ZIF-type Zn MOF with linker position 2 occupied by Br and both 4 and 5 by Cl by r2SCAN-D4 → maximum diameter of a sphere that can be included 9.08 angstrom
CaPt [Pm-3m] by r2SCAN+rVV10 → crystallographic density Dx 9.56 g/cc, cohesive energy per atom 5.05 eV atom⁻¹, density of states at the Fermi energy 0.243 per eV per atom
olivine-type Ca₂SiS₄, site: Ca2 by an estimate of Eu²⁺'s light (r2SCAN+U ΔSCF and a learned potential's force constants) → estimated Stokes shift of the Eu²⁺ emission 0.27 eV, predicted full width at half maximum of Eu²⁺ emission at room temperature 208 meV
potassium platinum antimonide (KPtSb) [P6₃/mmc, No. 194], (0001) slab, terminated at a different atomic plane by DFT (PBE) → surface energy σ 0.5 J/m²
YTaON₂ [Cc, No. 9] by DFT (r2SCAN) → magnetization M 0.0 μB per atom
Cu₂RhSn intermetallic [F4̄3m, No. 216] by DFT (r2SCAN) → heat of formation -0.1 eV atom⁻¹
ThNi₃Al₂ intermetallic [Cmmm, No. 65] by r2SCAN+rVV10 → magnetization M 0.0 μB per atom
rubidium barium zinc fluoride (Rb₂BaZnF₆) [P2₁, No. 4] by DFT (r2SCAN) → heat of formation -3.2 eV atom⁻¹
Zr₃Ni₄Sn₃ intermetallic [P3m1, No. 156] by DFT (r2SCAN) → heat of formation -0.6 eV atom⁻¹
silver bismuth iodide (Ag₃Bi₅I₁₂) [R3, No. 146], spin-restricted by DFT (r2SCAN) → crystallographic density Dx 5.71 g/cc, cohesive energy per atom 2.12 eV atom⁻¹
ZrNiAl-type GdPdAl by DFT (r2SCAN) → mean atomic volume 20 Å³/atom
barium copper tantalum oxide (Ba₂Cu₃TaO₆) [P6₃/mcm, No. 193] by hybrid DFT (HSE06) → calculated minimum direct energy gap 3.07 eV
orthorhombic AgInS₂ by r2SCAN+rVV10 → heat of formation -0.6 eV atom⁻¹
K2CdZnP2 [P-6m2] by DFT (r2SCAN) → calculated band gap Eg 0.6 eV
CuI grown at 350 °C and anion share 0.75 with S and Cd doping concentrations of 10^15.1 and 10^15 cm⁻³ by VASP (PBEsol with hybrid band edges) → log10 hole carrier concentration (cm-3) 19.14, acceptor ionization energy 0.327 eV, log10 of the compensating charge density in cm⁻³ 18.12, log₁₀ solid solubility (cm⁻³) 18.38, dopant supersaturation -0.212 eV
Ti4VSn3 [P-31m] by DFT (r2SCAN) → mean atomic volume 19 Å³/atom